DFT results

At the r2SCAN level, trigonal LiNbO3 shows a hole mass (harmonic mean over directions) of 1.922 m_e, a shear modulus (Hill average) of 67.24 GPa, a Young's modulus (Hill average) of 169.2 GPa, an elastic constant C11 of 206.6 GPa, an elastic constant C12 of 61.66 GPa and an elastic constant C13 of 68.75 GPa. Experimentally, LiNbO3 (R3c) has a shear modulus of 68 GPa, a Young's modulus of 170 GPa, a C11 of 203 GPa (single crystal, constant field), a C12 of 53 GPa (single crystal) and a C13 of 75 GPa (single crystal).
At the revPBE level, orthorhombic Pb3HfTi2O9 (Cmmm, No. 65) (remark: doubtful) shows a hole mass (harmonic mean over directions) of 0.514 m_e.
At the vdW-DF-cx level, orthorhombic ordered Ge0.25Si0.75O2 (Pmmm, No. 47) ((001) in-plane biaxial strain of +1.6%) shows a hole mass (harmonic mean over directions) of 1.261 m_e, an energy relative to the unstrained cell of 9.894 meV/atom and a mean in-plane stress, positive in tension of 11.30 GPa.
According to LDA, monoclinic HfZrTiSiO8 (P2, No. 3) ((100) in-plane biaxial strain of -2%) (remark: doubtful) has a hole mass (harmonic mean over directions) of 2.492 m_e.
At the PBEsol level, monoclinic Be3Zn3S4Se2 (Cm, No. 8) (-0.5% [001] uniaxial strain) shows a hole mass (harmonic mean over directions) of 0.408 m_e.
At the PBE level, orthorhombic LaTiNO2 (Pmma, No. 51) (at 5 GPa) shows a hole mass (harmonic mean over directions) of 0.454 m_e.
At the PBEsol level, trigonal ordered Na0.5Li0.5Se (P3m1, No. 156) (remark: doubtful: the gap is so narrow that the bands may be inverted) shows a hole mass (harmonic mean over directions) of 0.914 m_e.
At the PBE+D3 level, trigonal Al4TeSe2S (P3m1, No. 156) (with the lattice vectors of Ga4TeSe2S) shows a hole mass (harmonic mean over directions) of 0.353 m_e.